First-principles data

trigonal gold titanium nitride Au3Ti7N5 [P3m1, no. 156] | r2SCAN | E_f: -1.44 eV/atom
monoclinic potassium lanthanum silver telluride KLa2AgTe4 [P2/m, no. 10] | r2SCAN+rVV10 | E_f: -1.46 eV/atom
CsSrMg2Sn2 [P4/nmm] | r2SCAN+rVV10 | E_f: -0.48 eV/atom
tetragonal Lu5Pd4Pt5ZnSn4 [I-4, no. 82] | r2SCAN | E_f: -0.97 eV/atom
Mo3Al2B12 [Cmmm] | r2SCAN | E_f: -0.19 eV/atom
rhombohedral strontium iridium oxide Sr4IrO6 [R-3c, no. 167] | r2SCAN+rVV10 | E_f: -2.56 eV/atom
tetragonal Ti2IrAu2 intermetallic [I4/mmm, no. 139] | r2SCAN | E_f: -0.61 eV/atom
rhombohedral lanthanum nickel bismuth sulfide La4NiBi3S [R3m, no. 160] | r2SCAN+rVV10 | E_f: -1.33 eV/atom
monoclinic Ga2Ge2O7 [P2_1/c, no. 14] | r2SCANh | E_f: -1.90 eV/atom
orthorhombic CdZnPBr [Pna2_1, no. 33] | r2SCAN+rVV10 | E_f: -0.49 eV/atom
TiHg2 [I4/mmm] | r2SCAN | E_f: -0.04 eV/atom
monoclinic Ba4PbZn2Ge3O14 [P2_1, no. 4] | r2SCAN | E_f: -2.22 eV/atom
cubic LaAuSn intermetallic [F-43m, no. 216] | r2SCAN | E_f: -0.95 eV/atom
trigonal CuGeAsTe [P-3m1, no. 164] | r2SCAN+rVV10 | E_f: 0.03 eV/atom
cubic titanium tantalum carbide Ti3TaC4 [Pm-3m, no. 221] | r2SCAN | E_f: -0.96 eV/atom
monoclinic Ba5Ru8O24(O2)2 [C2/m, no. 12] | r2SCAN | E_f: -1.60 eV/atom
orthorhombic yttrium scandium carbide YSc3C3 [P222_1, no. 17] | r2SCAN+rVV10 | E_f: -0.57 eV/atom
monoclinic nickel molybdenum oxide Ni3Mo4O15 [Cc, no. 9] | r2SCAN+U+rVV10 | E_f: -1.72 eV/atom
BaLaFeTiO6 [Pma2] | HSE06 | E_f: -2.97 eV/atom
monoclinic lanthanum indium oxide La3InO6 [P2_1/c, no. 14] | r2SCAN | E_f: -3.17 eV/atom
monoclinic yttrium nickel silicide Y3NiSi3 [C2/m, no. 12] | r2SCAN | E_f: -0.90 eV/atom
tetragonal Ca3Y2Hf7Al2Te5 [I4/mmm, no. 139] | PBEsol | E_f: -0.90 eV/atom
monoclinic LiAl16Te8S16 [Cm, no. 8] | r2SCAN | E_f: -1.01 eV/atom
triclinic calcium hafnium oxide Ca2Hf3O8 [P-1, no. 2] | HSE06 | E_f: -3.46 eV/atom
monoclinic ordered Ge0.75Si0.25O2 [P2_1/c, no. 14] | r2SCAN | E_f: -2.07 eV/atom
rhombohedral La2Y2NiBi3S [R3m, no. 160] | r2SCAN+rVV10 | E_f: -1.30 eV/atom
tetragonal CsIn2GaSb2Te2 [I-4m2, no. 119] | r2SCAN+rVV10 | E_f: -0.53 eV/atom
tetragonal indium sulfide In2S3 [I4_1/amd, no. 141] | HSE06 | E_f: -0.68 eV/atom; vs measured: formation enthalpy -356 kJ/mol
triclinic scandium titanium tantalum carbide Sc9Ti2Ta2C11 [P-1, no. 2] | r2SCAN | E_f: -0.70 eV/atom
orthorhombic silver aluminum chloride AgAlCl4 [Cmmm, no. 65] | r2SCAN | E_f: -1.33 eV/atom
tetragonal LaMg2PN4 [I-42m, no. 121] | HSE06 | E_f: -1.08 eV/atom
tetragonal Nb6W5Pd intermetallic [P4/mmm, no. 123] | r2SCAN | E_f: -0.04 eV/atom